Simulation summary

Mg_Si at the C-core 90° Shockley partial in the basal plane of SiC in P6$_{3}$mc, No. 186 (4H polytype, Burgers vector 1/3⟨1-100⟩, line along ⟨11-20⟩, glide plane (0001), core structure: glide set, with the single-period reconstruction, one defect per 12.3 Å of line) was studied in r2SCAN (remark: this method missed its lab check in Si), where its defect–dislocation binding energy at midgap E$_{F}$, q = -1 at the core and q = -2 in the bulk, positive for attraction equals 0.93 eV, its E$_{b}$ to the dislocation (q = 0, E$_{b}$ > 0 attractive) equals 1.95 eV, its E$_{b}$ to the dislocation (q = -1, E$_{b}$ > 0 attractive) equals 1.35 eV and its E$_{b}$ to the dislocation (q = -2, E$_{b}$ > 0 attractive) equals 0.99 eV.

Within r2SCAN, Cu on Si's site at the 30° Shockley partial in Si in Fd-3m (Burgers vector 1/6⟨112⟩, line along ⟨110⟩, glide plane (111), core structure: glide set, with its core atoms paired along the line, one defect per 15.4 Å of line) (remark: this method missed its lab check) is found to have an E$_{b}$ to the dislocation (q = -1, E$_{b}$ > 0 attractive) of 1.32 eV and an E$_{b}$ to the dislocation (q = 0, E$_{b}$ > 0 attractive) of 1.22 eV.

Substitutional S on the P site at the In-core undissociated 60° dislocation in InP in F-43m, No. 216 (Burgers vector 1/2⟨110⟩, line along ⟨110⟩, glide plane (111), core structure: glide set, with a 5/7 ring and a single period, one defect per 16.7 Å of line) was studied in dielectric-dependent r2SCAN hybrid on r2SCAN geometries (remark: the same calculation in r2SCAN missed its lab check in Si; includes the potential of a charged line, which depends on the cell), where its E$_{b}$ to the dislocation (q = +1, E$_{b}$ > 0 attractive) equals 0.19 eV.